compound; space group; system; theory; remark; result
tetragonal Rb2CsTcO4; #82; -; r2SCAN meta-GGA; -; "ρ 4.318 g/cm^3; mean nearest-neighbour (NN) spacing 2.206 Å; a 6.469 Å; c lattice constant 8.560 Å; ⟨d⟩ from the Cs site to its 4 NNs 2.920 Å"
cubic NbRuBi; #216; -; DFT-LDA; -; ΔE_f -0.08 eV/atom
rhombohedral SnPb3S3Se; #160; -; HSE06 hybrid DFT; -; volume per atom 26.8 A^3/atom
trigonal Ba3O2Se; #164; -; MACE-MPA-0 (machine-learned potential); -; volume per atom 26.3 A^3/atom
trigonal PbCdSnS3; #156; -; B1WC; -; calculated band gap 0.93 eV
orthorhombic Zn7S6Te; #44; -; HSE06 hybrid DFT; -; calculated band gap 1.95 eV
tetragonal cesium tellurate (Cs2TeO4); #139; -; DFT-LDA; doubtful: it relaxed to a cell whose proportions differ from the given one's by over 8%; ΔE_f -1.69 eV/atom
Ga5AlP3As3; P3m1; -; r2SCAN+D3(BJ); -; volume per atom 21.2 A^3/atom
tetragonal CuNi4AlP; #123; -; DFT (PBEsol); -; K_0 196 GPa
cubic Ba2CrSbO6; #225; (111)-plane biaxial strain: +1.5%; r2SCAN+SOC; -; net magnetization 0.30 Bohr magnetons per atom
rhombohedral YIrH6; #166; -; vdW-DF2; -; Debye temperature from elastic constants 375.4 K
rhombohedral CdMg2S2Se; #160; pressure: 8 GPa; DFT (PBEsol); -; minimum optical phonon frequency ω_min at the Γ point (imaginary modes negative) 20.69 cm-1